Calculated properties

Calculations on YRe4B4 [#137] with r²SCAN yield an interband ε_2 averaged over 800–2500 nm of 52.
Calculations on Ba3U2VO9 [P-3m1] with r2SCAN+U yield a mean net atomic charge of Ba from Bader analysis of 1.59 e, a mean net atomic charge of U from Bader analysis of 2.71 e, a mean net atomic charge of V from Bader analysis of 1.64 e and a mean net atomic charge of O from Bader analysis of -1.31 e.
Calculations on ZrNbCo [#69] with r²SCAN yield a real part of the dielectric function at 633 nm of -5.0 and an imaginary dielectric function ε_2(633 nm) of 29.
Calculations on MgMnSi2O6 [C2/c] with r2SCAN+U shifted to the HSE06 gap yield a n_∞ of 1.65, an electronic part of the relative permittivity (ε_el) of 2.73, an index of refraction at 589 nm of 1.67, a zero-frequency electronic birefringence Δn(0) of 0.011, an optical birefringence at 589 nm of 0.011 and an Abbe number of 65. Experimentally, MgMnSi2O6 (kanoite, P21/c) has a refractive index of 1.728 (at 589 nm, greatest principal value, natural, Mn1.02Mg0.88Fe0.10).
With r2SCAN+rVV10, we obtain for La4Bi2SbAs [#10] a reflectance at 450 nm of 39 %, a reflectance at 550 nm of 35 %, a reflectance at 633 nm of 34 % and a reflectance at 650 nm of 34 %.
Calculations on ZrTi5 [#65] with r²SCAN yield a DOS at the Fermi level of 1.35 per eV per atom.
With r2SCAN+U+rVV10, we obtain for C2H14F4N2O2V [P-1] an energy above the convex hull of 61 meV atom⁻¹ and a density of 1.93 g/cm^3.
With r²SCAN, we obtain for Ti3RhC2 [P63/mmc] a titanium 3d occupation number per atom of 2.8, a titanium 3d band centre (filled states only, Fermi level at zero) of -2.97 eV, a rhodium 4d occupation number per atom of 8.4, a rhodium 4d band centre (filled states only, Fermi level at zero) of -2.77 eV, a carbon 2p occupation number per atom of 3.4 and a carbon 2p band centre (filled states only, Fermi level at zero) of -3.49 eV.